{"formula": "C", "sg": "Fd-3m", "case": "intrinsic stacking fault on (111), with 2×10²⁰ free electrons per cm³", "xc": "DFT-r2SCAN", "expansion normal to the fault [Å]": 0.057}
{"formula": "ion-pair production in the gas phase (e + RhF₃ → RhF₂⁺ + F⁻ + e)", "xc": "ωB97M-V//ωB97X-D3(BJ)", "remark": "not checked against measurements", "thermochemical threshold energy at 0 K [eV]": 9.85}